DFT results

crystal, symmetry, case, functional, remark, ⁶⁹Ga quadrupolar coupling constant C_Q [MHz], ∫(ρ↑ − ρ↓) dV over the atom's Voronoi cell [electrons]
wurtzite GaN, No. 186, "Zn_Ga-Cd_Ga, charge -1, spin 1/2, about C1 symmetry, nucleus: Ga with 4 N at 1.92 to 1.96 Å, 3.54 Å from the atom with the most spin", r²SCAN on HSE06 geometries, -, -8.98, -0.002
β-Ga2O3, -, "v_O-In_Ga, charge +1, spin 1/2, on the Ga site with 4 O at a mean 1.84 Å and the O site with 3 Ga at a mean 1.91 Å, about Cs symmetry, nucleus: Ga with 5 O at 1.90 to 2.03 Å, 3.31 Å from the atom with the most spin, mean of 2 alike", PBEsol on HSE06 geometries, this charge is never the stable one, 23.0, 0.060